Relaxed structures from a DFT study of these cases:
- a 2-atom Co cluster on bare AlN(10-10)
- a single Co adatom on bare AlN(10-10)
- a 3-atom Co cluster on bare AlN(10-10)
- a 4-atom Co cluster on bare AlN(10-10)
- a 5-atom Co cluster on bare AlN(10-10)
- a 6-atom Co cluster on bare AlN(10-10)

They can include metastable forms and reference structures, such as a clean host or a free molecule. Learned potentials proposed many of the starting structures, and made any amorphous part.

A slab (Al48CoN48, net moment 3 μB), relaxed in r2SCAN+rVV10 with the first 48 atoms held:
97
Lattice="10.556 0 0 -4.6852 8.7729 0 0 0 27.4" pbc="T T F"
N 8.3 0.931 2
N 0.482 2.393 2
N 3.22 3.856 2
N 5.958 5.318 2
N -1.861 6.78 2
N 0.877 8.242 2
Al 1.306 0.851 2.201
Al 4.044 2.313 2.201
Al 6.782 3.775 2.201
Al -1.037 5.237 2.201
Al 1.701 6.699 2.201
Al 4.439 8.161 2.201
Al 6.656 0.716 2.763
N 3.024 0.928 2.84
Al -1.162 2.178 2.763
N 5.762 2.39 2.84
Al 1.576 3.64 2.763
N -2.057 3.853 2.84
Al 4.313 5.102 2.763
N 0.681 5.315 2.84
Al -3.505 6.564 2.763
N 3.419 6.777 2.84
Al -0.767 8.026 2.763
N -4.399 8.239 2.84
N 6.92 0.221 4.64
N -0.898 1.683 4.64
N 1.84 3.146 4.64
N 4.577 4.608 4.64
N -3.241 6.07 4.64
N -0.503 7.532 4.64
Al -0.01 0.019 4.68
Al 2.728 1.482 4.68
Al 5.466 2.944 4.68
Al -2.352 4.406 4.68
Al 0.386 5.868 4.68
Al 3.124 7.33 4.68
Al 5.277 0.003 5.512
N 1.644 0.218 5.535
Al 8.015 1.465 5.512
N 4.381 1.681 5.535
Al 0.197 2.927 5.512
N 7.119 3.143 5.535
Al 2.935 4.389 5.512
N -0.699 4.605 5.535
Al 5.672 5.852 5.512
N 2.039 6.067 5.535
Al -2.146 7.314 5.512
N 4.776 7.529 5.535
Al 1.372 0.733 7.347
N 8.29 0.95 7.322
Al 4.108 2.201 7.347
N 0.477 2.414 7.324
Al 6.84 3.666 7.339
N 3.218 3.879 7.324
Al -0.98 5.121 7.346
N 5.947 5.336 7.315
Al 1.762 6.58 7.347
N -1.879 6.795 7.324
Al 4.502 8.044 7.345
N 0.862 8.258 7.324
Al 6.641 0.738 8.173
N 3.018 0.954 8.219
Al -1.172 2.203 8.173
N 5.764 2.413 8.229
Al 1.567 3.676 8.18
N 8.479 3.863 8.229
Al 4.305 5.153 8.195
N 0.663 5.334 8.218
Al 7.013 6.599 8.195
N 3.402 6.808 8.212
Al -0.792 8.054 8.18
N -4.415 8.271 8.212
N 6.932 0.193 10.015
N -0.88 1.659 10.015
N 1.862 3.121 10.023
N 4.595 4.595 10
N 7.316 6.048 10
N -0.495 7.5 10.023
Al 2.747 1.441 10.099
Al 5.445 2.915 10.066
Al -2.316 4.408 10.066
Al 0.409 5.83 10.098
Al 3.163 7.278 10.094
Al 5.881 8.73 10.094
Al 5.215 0.104 10.656
Al 7.985 1.522 10.664
Al 0.148 3.036 10.656
Al 2.891 4.508 10.661
Al -2.22 7.415 10.661
N 1.655 0.196 10.856
N 4.401 1.655 10.864
N 7.143 3.098 10.912
N -0.688 4.574 10.865
Al 5.637 5.917 10.911
N 2.05 6.045 10.857
N 4.788 7.506 10.857
Co 6.599 4.118 12.442

A slab (Al48CoN48, net moment 1 μB), relaxed in r2SCAN+rVV10 with the first 48 atoms held:
97
Lattice="10.556 0 0 -4.6852 8.7729 0 0 0 27.4" pbc="T T F"
N 8.3 0.931 2
N 0.482 2.393 2
N 3.22 3.856 2
N 5.958 5.318 2
N -1.861 6.78 2
N 0.877 8.242 2
Al 1.306 0.851 2.201
Al 4.044 2.313 2.201
Al 6.782 3.775 2.201
Al -1.037 5.237 2.201
Al 1.701 6.699 2.201
Al 4.439 8.161 2.201
Al 6.656 0.716 2.763
N 3.024 0.928 2.84
Al -1.162 2.178 2.763
N 5.762 2.39 2.84
Al 1.576 3.64 2.763
N -2.057 3.853 2.84
Al 4.313 5.102 2.763
N 0.681 5.315 2.84
Al -3.505 6.564 2.763
N 3.419 6.777 2.84
Al -0.767 8.026 2.763
N -4.399 8.239 2.84
N 6.92 0.221 4.64
N -0.898 1.683 4.64
N 1.84 3.146 4.64
N 4.577 4.608 4.64
N -3.241 6.07 4.64
N -0.503 7.532 4.64
Al -0.01 0.019 4.68
Al 2.728 1.482 4.68
Al 5.466 2.944 4.68
Al -2.352 4.406 4.68
Al 0.386 5.868 4.68
Al 3.124 7.33 4.68
Al 5.277 0.003 5.512
N 1.644 0.218 5.535
Al 8.015 1.465 5.512
N 4.381 1.681 5.535
Al 0.197 2.927 5.512
N 7.119 3.143 5.535
Al 2.935 4.389 5.512
N -0.699 4.605 5.535
Al 5.672 5.852 5.512
N 2.039 6.067 5.535
Al -2.146 7.314 5.512
N 4.776 7.529 5.535
Al 1.357 0.731 7.331
N 8.281 0.947 7.338
Al 4.115 2.204 7.331
N 0.465 2.407 7.322
N 3.218 3.877 7.322
Al -0.982 5.122 7.343
N 5.955 5.343 7.338
Al 1.767 6.59 7.343
N -1.877 6.795 7.309
N 0.874 8.264 7.309
Al 6.839 3.655 7.359
Al 4.507 8.047 7.359
Al 6.622 0.735 8.212
N 3.012 0.95 8.171
Al 9.368 2.21 8.187
N 5.735 2.407 8.246
Al 1.551 3.686 8.15
N 8.481 3.877 8.229
Al 4.301 5.141 8.187
N 0.671 5.334 8.192
Al -3.502 6.603 8.213
N 3.409 6.806 8.23
Al -0.778 8.048 8.159
N -4.398 8.271 8.246
N -0.48 7.489 9.915
Al 2.732 1.474 9.952
N -0.883 1.651 10.035
N 1.846 3.134 9.983
N 4.596 4.577 10.036
N 6.899 0.198 10.063
Al 5.476 2.89 10.123
Al 8.212 4.38 10.112
Al 0.402 5.837 10.06
N -3.21 6.075 10.063
Al 3.14 7.309 10.112
Al -4.656 8.755 10.123
Al 0.131 3.053 10.643
Al 2.866 4.514 10.643
Al 7.947 1.571 10.677
Al 5.622 5.967 10.677
Al 5.19 0.005 10.814
N -0.687 4.593 10.846
N 2.041 6.05 10.846
Al -2.099 7.387 10.814
N 1.704 0.239 10.883
N 4.33 1.642 10.883
N 7.122 3.118 10.875
N 4.795 7.513 10.875
Co 3.229 0.54 12.209

A slab (Al48CoN48, net moment 3 μB), relaxed in PBEsol with the first 48 atoms held:
97
Lattice="10.556 0 0 -4.6852 8.7729 0 0 0 27.4" pbc="T T F"
N 8.3 0.931 2
N 0.482 2.393 2
N 3.22 3.856 2
N 5.958 5.318 2
N -1.861 6.78 2
N 0.877 8.242 2
Al 1.306 0.851 2.201
Al 4.044 2.313 2.201
Al 6.782 3.775 2.201
Al -1.037 5.237 2.201
Al 1.701 6.699 2.201
Al 4.439 8.161 2.201
Al 6.656 0.716 2.763
N 3.024 0.928 2.84
Al -1.162 2.178 2.763
N 5.762 2.39 2.84
Al 1.576 3.64 2.763
N -2.057 3.853 2.84
Al 4.313 5.102 2.763
N 0.681 5.315 2.84
Al -3.505 6.564 2.763
N 3.419 6.777 2.84
Al -0.767 8.026 2.763
N -4.399 8.239 2.84
N 6.92 0.221 4.64
N -0.898 1.683 4.64
N 1.84 3.146 4.64
N 4.577 4.608 4.64
N -3.241 6.07 4.64
N -0.503 7.532 4.64
Al -0.01 0.019 4.68
Al 2.728 1.482 4.68
Al 5.466 2.944 4.68
Al -2.352 4.406 4.68
Al 0.386 5.868 4.68
Al 3.124 7.33 4.68
Al 5.277 0.003 5.512
N 1.644 0.218 5.535
Al 8.015 1.465 5.512
N 4.381 1.681 5.535
Al 0.197 2.927 5.512
N 7.119 3.143 5.535
Al 2.935 4.389 5.512
N -0.699 4.605 5.535
Al 5.672 5.852 5.512
N 2.039 6.067 5.535
Al -2.146 7.314 5.512
N 4.776 7.529 5.535
N 8.29 0.951 7.326
N 0.477 2.416 7.329
Al 6.84 3.665 7.345
N 3.218 3.881 7.328
N 5.947 5.337 7.318
N -1.881 6.795 7.328
Al 4.502 8.044 7.349
N 0.861 8.259 7.329
Al 1.372 0.733 7.352
Al 4.109 2.2 7.353
Al -0.98 5.12 7.353
Al 1.762 6.579 7.352
Al 6.641 0.737 8.185
N 3.016 0.957 8.234
Al -1.172 2.203 8.185
N 5.764 2.415 8.245
Al 1.568 3.677 8.192
N 8.478 3.864 8.245
Al 4.306 5.153 8.205
N 0.662 5.337 8.233
Al 7.013 6.599 8.205
N 3.4 6.811 8.224
Al -0.793 8.053 8.192
N -4.417 8.274 8.224
N 6.93 0.187 10.027
N -0.875 1.656 10.027
N 1.864 3.121 10.036
N 4.596 4.598 10.011
N 7.312 6.049 10.011
N -0.497 7.498 10.037
Al 2.749 1.439 10.115
Al 5.443 2.916 10.085
Al -2.315 4.41 10.085
Al 0.409 5.827 10.114
Al 3.166 7.272 10.108
Al 5.885 8.724 10.108
Al 5.212 0.106 10.671
Al 7.992 1.508 10.683
Al 0.148 3.039 10.671
Al 2.892 4.511 10.68
Al -2.224 7.417 10.68
N 1.652 0.204 10.892
N 4.398 1.661 10.901
N 7.148 3.09 10.948
N -0.692 4.58 10.901
Al 5.638 5.915 10.94
N 2.046 6.052 10.893
N 4.784 7.514 10.895
Co 6.603 4.11 12.415

A slab (Al48CoN48, net moment 3 μB), relaxed in rev-vdW-DF2 with the first 48 atoms held:
97
Lattice="10.556 0 0 -4.6852 8.7729 0 0 0 27.4" pbc="T T F"
N 8.3 0.931 2
N 0.482 2.393 2
N 3.22 3.856 2
N 5.958 5.318 2
N -1.861 6.78 2
N 0.877 8.242 2
Al 1.306 0.851 2.201
Al 4.044 2.313 2.201
Al 6.782 3.775 2.201
Al -1.037 5.237 2.201
Al 1.701 6.699 2.201
Al 4.439 8.161 2.201
Al 6.656 0.716 2.763
N 3.024 0.928 2.84
Al -1.162 2.178 2.763
N 5.762 2.39 2.84
Al 1.576 3.64 2.763
N -2.057 3.853 2.84
Al 4.313 5.102 2.763
N 0.681 5.315 2.84
Al -3.505 6.564 2.763
N 3.419 6.777 2.84
Al -0.767 8.026 2.763
N -4.399 8.239 2.84
N 6.92 0.221 4.64
N -0.898 1.683 4.64
N 1.84 3.146 4.64
N 4.577 4.608 4.64
N -3.241 6.07 4.64
N -0.503 7.532 4.64
Al -0.01 0.019 4.68
Al 2.728 1.482 4.68
Al 5.466 2.944 4.68
Al -2.352 4.406 4.68
Al 0.386 5.868 4.68
Al 3.124 7.33 4.68
Al 5.277 0.003 5.512
N 1.644 0.218 5.535
Al 8.015 1.465 5.512
N 4.381 1.681 5.535
Al 0.197 2.927 5.512
N 7.119 3.143 5.535
Al 2.935 4.389 5.512
N -0.699 4.605 5.535
Al 5.672 5.852 5.512
N 2.039 6.067 5.535
Al -2.146 7.314 5.512
N 4.776 7.529 5.535
N 8.29 0.95 7.331
N 0.476 2.416 7.335
N 3.217 3.881 7.334
N 5.947 5.338 7.325
N -1.881 6.796 7.334
N 0.862 8.259 7.335
Al 1.373 0.732 7.359
Al 4.107 2.2 7.359
Al 6.841 3.665 7.351
Al -0.978 5.121 7.359
Al 1.762 6.578 7.359
Al 4.502 8.041 7.357
Al 6.642 0.737 8.197
N 3.016 0.956 8.248
Al -1.172 2.201 8.197
Al 1.568 3.675 8.204
Al 4.307 5.151 8.22
N 0.663 5.337 8.249
Al 7.015 6.597 8.22
N 3.4 6.809 8.239
Al -0.792 8.053 8.204
N -4.416 8.273 8.238
N 5.762 2.413 8.254
N 8.48 3.865 8.253
N 6.931 0.191 10.046
N -0.879 1.657 10.046
N 4.598 4.599 10.034
N 7.312 6.048 10.034
Al 2.75 1.442 10.135
Al 5.447 2.916 10.098
N 1.862 3.121 10.055
Al -2.319 4.406 10.098
Al 0.406 5.827 10.135
Al 3.166 7.277 10.127
N -0.495 7.5 10.054
Al 5.883 8.727 10.127
Al 5.217 0.1 10.71
Al 7.989 1.513 10.72
Al 0.15 3.031 10.71
Al 2.894 4.505 10.715
Al -2.219 7.412 10.714
N 1.654 0.201 10.906
N 4.404 1.661 10.916
N -0.695 4.575 10.915
N 2.048 6.049 10.905
N 4.787 7.511 10.913
N 7.143 3.098 10.97
Al 5.64 5.913 10.972
Co 6.601 4.111 12.499

A slab (Al48Co2N48, net moment 4 μB), relaxed in r2SCAN+rVV10 with the first 48 atoms held:
98
Lattice="10.556 0 0 -4.6852 8.7729 0 0 0 27.4" pbc="T T F"
N 8.3 0.931 2
N 0.482 2.393 2
N 3.22 3.856 2
N 5.958 5.318 2
N -1.861 6.78 2
N 0.877 8.242 2
Al 1.306 0.851 2.201
Al 4.044 2.313 2.201
Al 6.782 3.775 2.201
Al -1.037 5.237 2.201
Al 1.701 6.699 2.201
Al 4.439 8.161 2.201
Al 6.656 0.716 2.763
N 3.024 0.928 2.84
Al -1.162 2.178 2.763
N 5.762 2.39 2.84
Al 1.576 3.64 2.763
N -2.057 3.853 2.84
Al 4.313 5.102 2.763
N 0.681 5.315 2.84
Al -3.505 6.564 2.763
N 3.419 6.777 2.84
Al -0.767 8.026 2.763
N -4.399 8.239 2.84
N 6.92 0.221 4.64
N -0.898 1.683 4.64
N 1.84 3.146 4.64
N 4.577 4.608 4.64
N -3.241 6.07 4.64
N -0.503 7.532 4.64
Al -0.01 0.019 4.68
Al 2.728 1.482 4.68
Al 5.466 2.944 4.68
Al -2.352 4.406 4.68
Al 0.386 5.868 4.68
Al 3.124 7.33 4.68
Al 5.277 0.003 5.512
N 1.644 0.218 5.535
Al 8.015 1.465 5.512
N 4.381 1.681 5.535
Al 0.197 2.927 5.512
N 7.119 3.143 5.535
Al 2.935 4.389 5.512
N -0.699 4.605 5.535
Al 5.672 5.852 5.512
N 2.039 6.067 5.535
Al -2.146 7.314 5.512
N 4.776 7.529 5.535
N 8.302 0.953 7.32
Al 4.093 2.199 7.333
N 0.477 2.42 7.338
Al 6.849 3.671 7.333
N 3.201 3.873 7.304
N 5.953 5.343 7.304
Al 1.753 6.579 7.335
N -1.879 6.798 7.338
Al 4.51 8.052 7.336
N 0.858 8.252 7.319
Al 1.365 0.732 7.365
Al -0.971 5.122 7.365
Al 6.645 0.737 8.145
Al 4.292 5.14 8.15
N 3.017 0.955 8.24
Al -1.175 2.212 8.19
N 5.764 2.387 8.16
Al 1.575 3.682 8.209
N 8.481 3.873 8.239
N 0.679 5.349 8.25
Al 7.016 6.588 8.209
N 3.401 6.811 8.183
Al -0.788 8.055 8.19
N 6.129 8.26 8.25
N 4.603 4.56 9.873
N 6.922 0.216 9.996
N 9.654 1.658 10.048
Al 5.484 2.911 9.959
N 1.852 3.142 10.044
N 7.31 6.058 10.044
Al 3.134 7.31 10.002
N -0.479 7.519 10.047
Al 2.729 1.468 10.121
Al -2.342 4.397 10.121
Al 0.439 5.839 10.14
Al 5.856 8.731 10.139
Al 5.211 0.151 10.651
Al 7.928 1.602 10.652
Al 0.137 3.049 10.671
Al -2.213 7.431 10.671
Al 2.962 4.438 10.824
Al 5.616 5.856 10.823
N 1.645 0.201 10.876
N 4.407 1.716 10.879
N 7.075 3.142 10.88
N -0.686 4.594 10.875
N 2.111 6.077 10.902
N 4.728 7.474 10.901
Co 4.905 3.994 12.239
Co 3.753 6.151 12.339

A slab (Al48Co2N48, net moment 4 μB), relaxed in r2SCAN+rVV10 with the first 48 atoms held:
98
Lattice="10.556 0 0 -4.6852 8.7729 0 0 0 27.4" pbc="T T F"
N 8.3 0.931 2
N 0.482 2.393 2
N 3.22 3.856 2
N 5.958 5.318 2
N -1.861 6.78 2
N 0.877 8.242 2
Al 1.306 0.851 2.201
Al 4.044 2.313 2.201
Al 6.782 3.775 2.201
Al -1.037 5.237 2.201
Al 1.701 6.699 2.201
Al 4.439 8.161 2.201
Al 6.656 0.716 2.763
N 3.024 0.928 2.84
Al -1.162 2.178 2.763
N 5.762 2.39 2.84
Al 1.576 3.64 2.763
N -2.057 3.853 2.84
Al 4.313 5.102 2.763
N 0.681 5.315 2.84
Al -3.505 6.564 2.763
N 3.419 6.777 2.84
Al -0.767 8.026 2.763
N -4.399 8.239 2.84
N 6.92 0.221 4.64
N -0.898 1.683 4.64
N 1.84 3.146 4.64
N 4.577 4.608 4.64
N -3.241 6.07 4.64
N -0.503 7.532 4.64
Al -0.01 0.019 4.68
Al 2.728 1.482 4.68
Al 5.466 2.944 4.68
Al -2.352 4.406 4.68
Al 0.386 5.868 4.68
Al 3.124 7.33 4.68
Al 5.277 0.003 5.512
N 1.644 0.218 5.535
Al 8.015 1.465 5.512
N 4.381 1.681 5.535
Al 0.197 2.927 5.512
N 7.119 3.143 5.535
Al 2.935 4.389 5.512
N -0.699 4.605 5.535
Al 5.672 5.852 5.512
N 2.039 6.067 5.535
Al -2.146 7.314 5.512
N 4.776 7.529 5.535
Al 1.374 0.736 7.344
N 8.281 0.946 7.322
N 0.481 2.417 7.322
Al 6.839 3.668 7.336
N 3.223 3.882 7.334
Al -0.979 5.13 7.336
N 5.949 5.338 7.309
N -1.872 6.798 7.308
Al 4.495 8.041 7.344
N 0.853 8.254 7.334
Al 4.11 2.197 7.352
Al 1.76 6.58 7.352
Al 6.633 0.735 8.182
N 3.013 0.957 8.222
Al -1.167 2.186 8.165
N 5.767 2.418 8.238
Al 1.573 3.669 8.181
N -2.057 3.853 8.215
Al 4.32 5.152 8.212
N 0.656 5.325 8.237
Al -3.537 6.625 8.171
N 3.4 6.802 8.223
Al -0.812 8.048 8.212
N -4.425 8.286 8.2
N -3.237 6.063 9.911
N 6.928 0.192 10.03
N -0.886 1.66 10.014
N 1.86 3.123 10.029
Al -2.358 4.417 9.995
N 4.613 4.599 10.041
N -0.516 7.498 10.042
Al 2.746 1.413 10.106
Al 5.446 2.914 10.084
Al 0.422 5.868 10.083
Al 3.17 7.278 10.107
Al -4.655 8.718 10.09
Al 5.201 0.097 10.667
Al 7.98 1.526 10.673
Al 0.168 2.988 10.673
Al 2.899 4.505 10.667
N 1.656 0.182 10.856
N 4.399 1.656 10.872
N 7.144 3.112 10.921
N -0.685 4.565 10.92
Al 5.704 5.936 10.895
N 2.048 6.038 10.872
Al -2.234 7.334 10.895
N 4.799 7.498 10.855
Co 7.055 4.344 12.393
Co -1.645 5.33 12.394

A slab (Al48Co2N48, net moment 4 μB), relaxed in r2SCAN+rVV10 with the first 48 atoms held:
98
Lattice="10.556 0 0 -4.6852 8.7729 0 0 0 27.4" pbc="T T F"
N 8.3 0.931 2
N 0.482 2.393 2
N 3.22 3.856 2
N 5.958 5.318 2
N -1.861 6.78 2
N 0.877 8.242 2
Al 1.306 0.851 2.201
Al 4.044 2.313 2.201
Al 6.782 3.775 2.201
Al -1.037 5.237 2.201
Al 1.701 6.699 2.201
Al 4.439 8.161 2.201
Al 6.656 0.716 2.763
N 3.024 0.928 2.84
Al -1.162 2.178 2.763
N 5.762 2.39 2.84
Al 1.576 3.64 2.763
N -2.057 3.853 2.84
Al 4.313 5.102 2.763
N 0.681 5.315 2.84
Al -3.505 6.564 2.763
N 3.419 6.777 2.84
Al -0.767 8.026 2.763
N -4.399 8.239 2.84
N 6.92 0.221 4.64
N -0.898 1.683 4.64
N 1.84 3.146 4.64
N 4.577 4.608 4.64
N -3.241 6.07 4.64
N -0.503 7.532 4.64
Al -0.01 0.019 4.68
Al 2.728 1.482 4.68
Al 5.466 2.944 4.68
Al -2.352 4.406 4.68
Al 0.386 5.868 4.68
Al 3.124 7.33 4.68
Al 5.277 0.003 5.512
N 1.644 0.218 5.535
Al 8.015 1.465 5.512
N 4.381 1.681 5.535
Al 0.197 2.927 5.512
N 7.119 3.143 5.535
Al 2.935 4.389 5.512
N -0.699 4.605 5.535
Al 5.672 5.852 5.512
N 2.039 6.067 5.535
Al -2.146 7.314 5.512
N 4.776 7.529 5.535
Al 1.358 0.729 7.336
N 8.282 0.95 7.338
Al 4.116 2.202 7.337
N 0.464 2.402 7.32
N 3.222 3.876 7.32
Al -0.988 5.122 7.333
N 5.952 5.343 7.338
Al 1.769 6.595 7.333
N -1.878 6.796 7.305
N 0.873 8.266 7.305
Al 6.841 3.656 7.366
Al 4.504 8.046 7.366
Al 1.564 3.661 8.147
Al 6.621 0.74 8.211
N 3.005 0.962 8.184
Al 9.372 2.207 8.191
N -2.065 3.88 8.242
Al 4.301 5.136 8.191
N 0.683 5.312 8.161
Al -3.506 6.606 8.211
N 3.4 6.799 8.242
Al -0.787 8.064 8.154
N 5.736 2.413 8.251
N -4.403 8.273 8.251
N -0.476 7.48 9.879
N 6.916 0.208 10.046
Al 2.74 1.46 10.001
N -0.876 1.669 10.048
N 1.843 3.139 9.996
N 4.577 4.581 10.048
Al 0.406 5.83 9.961
N -3.228 6.066 10.046
Al 5.462 2.882 10.141
Al 8.207 4.391 10.124
Al 3.134 7.319 10.124
Al -4.641 8.762 10.141
Al 7.948 1.579 10.678
Al 0.133 3.07 10.658
Al 2.851 4.522 10.658
Al 5.614 5.97 10.678
Al 5.222 0.005 10.828
Al -2.117 7.361 10.829
N 1.716 0.23 10.903
N 4.332 1.627 10.903
N 7.121 3.125 10.88
N -0.672 4.637 10.882
N 1.996 6.062 10.882
N 4.79 7.518 10.88
Co -0.174 6.916 12.235
Co 3.354 0.309 12.328

A slab (Al48Co2N48, net moment 4 μB), relaxed in PBEsol with the first 48 atoms held:
98
Lattice="10.556 0 0 -4.6852 8.7729 0 0 0 27.4" pbc="T T F"
N 8.3 0.931 2
N 0.482 2.393 2
N 3.22 3.856 2
N 5.958 5.318 2
N -1.861 6.78 2
N 0.877 8.242 2
Al 1.306 0.851 2.201
Al 4.044 2.313 2.201
Al 6.782 3.775 2.201
Al -1.037 5.237 2.201
Al 1.701 6.699 2.201
Al 4.439 8.161 2.201
Al 6.656 0.716 2.763
N 3.024 0.928 2.84
Al -1.162 2.178 2.763
N 5.762 2.39 2.84
Al 1.576 3.64 2.763
N -2.057 3.853 2.84
Al 4.313 5.102 2.763
N 0.681 5.315 2.84
Al -3.505 6.564 2.763
N 3.419 6.777 2.84
Al -0.767 8.026 2.763
N -4.399 8.239 2.84
N 6.92 0.221 4.64
N -0.898 1.683 4.64
N 1.84 3.146 4.64
N 4.577 4.608 4.64
N -3.241 6.07 4.64
N -0.503 7.532 4.64
Al -0.01 0.019 4.68
Al 2.728 1.482 4.68
Al 5.466 2.944 4.68
Al -2.352 4.406 4.68
Al 0.386 5.868 4.68
Al 3.124 7.33 4.68
Al 5.277 0.003 5.512
N 1.644 0.218 5.535
Al 8.015 1.465 5.512
N 4.381 1.681 5.535
Al 0.197 2.927 5.512
N 7.119 3.143 5.535
Al 2.935 4.389 5.512
N -0.699 4.605 5.535
Al 5.672 5.852 5.512
N 2.039 6.067 5.535
Al -2.146 7.314 5.512
N 4.776 7.529 5.535
Al 1.358 0.728 7.342
N 8.282 0.951 7.341
Al 4.117 2.201 7.342
N 0.464 2.403 7.324
N 3.222 3.876 7.324
Al -0.987 5.121 7.34
N 5.951 5.344 7.341
Al 1.77 6.594 7.34
N -1.879 6.798 7.311
N 0.873 8.268 7.311
Al 6.841 3.655 7.372
Al 4.505 8.045 7.372
Al 6.624 0.742 8.22
N 3.006 0.962 8.198
Al 9.374 2.207 8.204
Al 1.565 3.66 8.159
Al 4.3 5.135 8.204
N 0.682 5.313 8.175
Al -3.509 6.605 8.22
Al -0.786 8.062 8.168
N 5.733 2.415 8.269
N -2.067 3.882 8.257
N 3.4 6.802 8.257
N -4.404 8.277 8.269
N -0.475 7.479 9.901
Al 2.738 1.463 10.014
N 1.841 3.142 10.011
Al 0.407 5.828 9.983
N 6.92 0.216 10.053
N -0.873 1.671 10.063
Al 8.204 4.393 10.138
N 4.573 4.58 10.063
N -3.237 6.067 10.053
Al 3.134 7.323 10.138
Al 5.46 2.882 10.16
Al -4.64 8.763 10.16
Al 7.949 1.589 10.692
Al 0.129 3.08 10.678
Al 2.846 4.531 10.678
Al 5.606 5.975 10.692
Al 5.232 0.017 10.841
Al -2.133 7.359 10.841
N 1.715 0.242 10.946
N 4.322 1.634 10.946
N 7.114 3.135 10.915
N -0.682 4.649 10.917
N 1.992 6.077 10.917
N 4.785 7.529 10.915
Co -0.224 7.009 12.168
Co 3.345 0.327 12.302

A slab (Al48Co2N48, net moment 4 μB), relaxed in rev-vdW-DF2 with the first 48 atoms held:
98
Lattice="10.556 0 0 -4.6852 8.7729 0 0 0 27.4" pbc="T T F"
N 8.3 0.931 2
N 0.482 2.393 2
N 3.22 3.856 2
N 5.958 5.318 2
N -1.861 6.78 2
N 0.877 8.242 2
Al 1.306 0.851 2.201
Al 4.044 2.313 2.201
Al 6.782 3.775 2.201
Al -1.037 5.237 2.201
Al 1.701 6.699 2.201
Al 4.439 8.161 2.201
Al 6.656 0.716 2.763
N 3.024 0.928 2.84
Al -1.162 2.178 2.763
N 5.762 2.39 2.84
Al 1.576 3.64 2.763
N -2.057 3.853 2.84
Al 4.313 5.102 2.763
N 0.681 5.315 2.84
Al -3.505 6.564 2.763
N 3.419 6.777 2.84
Al -0.767 8.026 2.763
N -4.399 8.239 2.84
N 6.92 0.221 4.64
N -0.898 1.683 4.64
N 1.84 3.146 4.64
N 4.577 4.608 4.64
N -3.241 6.07 4.64
N -0.503 7.532 4.64
Al -0.01 0.019 4.68
Al 2.728 1.482 4.68
Al 5.466 2.944 4.68
Al -2.352 4.406 4.68
Al 0.386 5.868 4.68
Al 3.124 7.33 4.68
Al 5.277 0.003 5.512
N 1.644 0.218 5.535
Al 8.015 1.465 5.512
N 4.381 1.681 5.535
Al 0.197 2.927 5.512
N 7.119 3.143 5.535
Al 2.935 4.389 5.512
N -0.699 4.605 5.535
Al 5.672 5.852 5.512
N 2.039 6.067 5.535
Al -2.146 7.314 5.512
N 4.776 7.529 5.535
Al 1.354 0.728 7.338
Al 4.119 2.205 7.338
N 0.461 2.407 7.331
N 3.22 3.88 7.331
N -1.88 6.794 7.315
N 0.876 8.266 7.315
N 8.278 0.948 7.353
Al 6.838 3.652 7.376
Al -0.984 5.12 7.355
N 5.956 5.345 7.353
Al 1.769 6.59 7.355
Al 4.509 8.045 7.376
Al 6.62 0.728 8.248
N 3.012 0.95 8.178
Al 9.368 2.206 8.216
Al 1.552 3.684 8.168
Al 4.304 5.139 8.216
N 0.671 5.334 8.211
Al -3.495 6.6 8.248
Al -0.777 8.046 8.174
N 5.731 2.405 8.281
N 8.48 3.879 8.263
N 3.408 6.808 8.264
N -4.394 8.273 8.281
N -0.486 7.5 9.92
Al 2.738 1.463 9.954
N 1.849 3.127 10.003
N 6.892 0.198 10.108
N -0.877 1.647 10.074
N 4.596 4.57 10.074
Al 0.397 5.847 10.077
N -3.206 6.08 10.108
Al 5.472 2.877 10.168
Al 8.21 4.38 10.155
Al 3.142 7.311 10.155
Al -4.642 8.75 10.167
Al 7.951 1.563 10.737
Al 0.139 3.051 10.692
Al 2.864 4.506 10.692
Al 5.627 5.959 10.737
N 1.727 0.248 10.947
N 4.311 1.628 10.947
N 7.118 3.117 10.935
N -0.682 4.601 10.9
N 2.033 6.05 10.901
Al -2.061 7.353 10.928
N 4.798 7.516 10.935
Al 0.512 8.727 10.928
Co 3.167 0.661 12.306
Co -0.562 7.641 12.932
